DFT results

According to r2SCAN, PuU2Sr3N6 (C2/m) has a U-site μ_spin magnitude (incl. SOC) of 1.01 μB, a Pu-site μ_spin magnitude (incl. SOC) of 4.12 μB and a total spin moment (SOC included) of 7.51 μB per formula unit.

At the r2SCAN level, Sn2VNb5 (P-4m2) shows a V-site μ_spin magnitude (incl. SOC) of 1.58 μB.

According to r2SCAN, AgCrHfS4 (Imma) has a Cr-site μ_spin magnitude (incl. SOC) of 2.79 μB.

According to r2SCAN, Bi3Ti2Sb (Fmm2) has a Ti-site μ_spin magnitude (incl. SOC) of 0.71 μB.